Computed values

RhCuAl (space group P-3m1, trigonal) by DFT (r2SCAN) -> E_f -0.61 eV per atom
CdZnSi₂SbP₃ (space group P1, triclinic) by r2SCAN+SOC -> E_f -0.21 eV per atom
Ti₂ZrMo₂ (space group R-3m, rhombohedral) by DFT-LDA (remark: doubtful: it includes the strain energy of another functional's geometry) -> E_f -0.05 eV per atom
WNi2 (space group Immm) by optB88-vdW (remark: doubtful: it includes the strain energy of another functional's geometry) -> E_f -0.09 eV per atom